First-principles data

At the r2SCAN level, the (001) surface plane of MgB2C2 (space group I4/mcm) shows a VBM depth below vacuum of 2.96 eV.

According to r2SCAN, Gd3BiO3 (space group C2/m) has a ΔE_f of -2.97 eV per atom.

According to r2SCAN, a C_i center in HfZr2C3 (space group P-3m1) has a binding energy for single-C insertion of -3.47 eV, a ΔV on adding one C atom of 10.1 Å³ and a change in total magnetic moment of the cell on adding one C atom of 0.00 Bohr magnetons.

At the r2SCAN level, marshite (copper(I) iodide) shows a net magnetic moment μ of 0.00 μ_B/atom.

According to r2SCAN, the (10-11) surface of PdRhO2 (space group R-3m) has a surface energy γ of 1.57 J/m².

At the the study of a defect (r²SCAN+rVV10, against HSE06's band edges, with one trapped carrier's self-interaction removed) level, a Br_i center in MgCd4Se5 (space group I-4) shows an energy of formation of the defect with the Fermi energy at the gap centre, in the growth limit that favours it of 2.11 eV and an interstitial formation energy at mid-gap (elemental reference) of 0.99 eV.

At the r2SCAN level, PtCu6 (space group R-3m) shows a cell volume per atom of 12.1 Å3/atom.

According to r²SCAN+rVV10, Pd5GeSb (space group P6_3cm) has a cell volume per atom of 15.8 Å3/atom.

At the r²SCAN, against HSE06's band edges level, Y on Sn's site in SnS2 (space group Fd-3m) shows a donor energy level below the bottom of the conduction band of 1.33 eV, an acceptor energy level E_A measured from the top of the valence band of 0.75 eV and a deepest defect transition level, from the nearer of the VBM and CBM of 0.75 eV.

At the r²SCAN+U, at 300 K with vibrations level, HfVO4 (space group P2/c) shows a r2SCAN+U volume at room temperature including vibrational effects of 10.38 Å3/atom.

At the r2SCAN level, ilmenite-type CoMnO3 shows a mass density of 5.68 g/cm3, a signed distance to the hull of all other phases (positive above) of -2 meV atom⁻¹ and an E_coh of 5.03 eV per atom.

At the r2SCAN level, Hf3PbN (space group Pm-3m) shows a net magnetic moment μ of 0.00 μ_B/atom.